First-principles data

Task: estimate the r²SCAN result for S<sub>Se</sub> (next to 2 Cd and 2 Mg) in MgCd<sub>2</sub>SeTe<sub>2</sub> (space group P1) (substituted fraction x = 1/6).
Answer: unit cell dimension a 4.507 angstrom, b lattice parameter 9.014 angstrom, length of lattice vector c 10.02 angstrom, average distance from the impurity site to the 4 nearest atoms 2.557 angstrom and lattice volume change on a per-atom basis -0.743 %

Q: What does DFT-LDA give for neutral C<sub>i</sub> in NaBa<sub>3</sub>Ru<sub>2</sub>O<sub>9</sub> (space group P-3m1) (cell size N<sub>atoms</sub> = 30)?
A: The mean density of states in a window of roughly ±0.4 eV centred on E<sub>F</sub> is 0.502 states/eV per atom.

Q: What does r2SCAN+rVV10 give for Sc<sub>3</sub>BiS<sub>6</sub> (space group P2<sub>1</sub>/m)?
A: The calculated min. direct gap is 1.841 eV.

Task: estimate the r²SCAN result for Sn<sub>Pb</sub> (site 1 of 2) in Pb<sub>3</sub>O<sub>4</sub> (space group Pbam) (substituted fraction x = 1/12).
Answer: unit cell dimension a 6.951 angstrom, b lattice parameter 9.897 angstrom, length of lattice vector c 3.415 angstrom, average distance from the impurity site to the 6 nearest atoms 2.110 angstrom and lattice volume change on a per-atom basis -1.554 %